Simulation summary

* P42/nmc-phase ZrO₂ whose cation sites are 6.25% Er and whose O sites are 1.56% vacant, the vacancies compensating the dopant, coherent with the (001) plane of the polar phase at -2% biaxial strain, in its own most stable orientation, one SQS supercell (Zr₃₀Er₂O₆₃): DFT (LDA) (remark: not checked against measurements; 4f levels left out) theoretical band gap (counting any defect levels) 3.85 eV
* 180-degree domain wall on (112̄0) in R3c-phase LiNbO₃, 180° Y wall under +2% basal-plane biaxial strain: HSE06 on r²SCAN+rVV10 geometries (remark: not checked against measurements) theoretical band gap (of a single domain, on the supercell's k-mesh) 4.97 eV, theoretical band gap (with the walls, on the supercell's k-mesh) 4.48 eV, valence band edge relative to a single domain's 0.06 eV, conduction band edge relative to a single domain's -0.44 eV
* cubic rocksalt (B1) Ga₀.₇₅Sc₀.₂₅N with 4.17% boron substitution on the cation sublattice, cell and ions relaxed to zero stress, single Ga₃₄Sc₁₂B₂N₄₈ SQS cell: HSE06 on r²SCAN+rVV10 geometries (remark: this method missed its lab check) theoretical band gap (counting any defect levels) 2.91 eV
* scandium and phosphorus co-doped HfO₂, monoclinic P21/c polymorph, 9.38% and 9.38% of cation sites respectively, cell and ions relaxed to zero stress, single Hf₂₆Sc₃P₃O₆₄ SQS cell: r²SCAN+rVV10 (remark: not checked against measurements) theoretical band gap (counting any defect levels) 4.48 eV